DFT results

Formula, Space group, System, Method, Remark, Result
pseudomorphic Au on W(100), -, 1 monolayer, r2SCAN+rVV10, the slab's magnetism may be an artefact, "work function Φ 5.07 eV; nearest-neighbour distance between first-layer atoms and substrate W atoms 2.83 Å; net atomic charge from Bader analysis, per first-layer atom -0.52 e; surface-layer spin moment per atom, magnitude, from Hirshfeld analysis 0.00 μ_B; εd − EF (top layer) -4.11 eV"
gaseous Ru(allyl), -, name: (allyl)ruthenium, ωB97M-V//ωB97X-D3(BJ), not checked against measurements; a ground state's spin is unsure; spin-contaminated; lacks the spin-orbit correction, EA_ad 0.30 eV
LuSi, Cmcm, Si vacancy, r²SCAN, not checked against measurements; a lower path may exist, "migration volume ΔVm along [010] 19.1 Å³; Vineyard attempt frequency along b 14 THz; modulus of the imaginary phonon frequency at the saddle-point configuration, jump along [010] 1.5 THz"
gaseous PtO3, -, name: platinum trioxide, ωB97X-D3(BJ), -, Hirshfeld atomic charge of Pt 0.77 e; q_Hirshfeld per O atom -0.26 e; unpaired spin population on platinum from Hirshfeld analysis 0.58; Hirshfeld spin population per O atom 0.47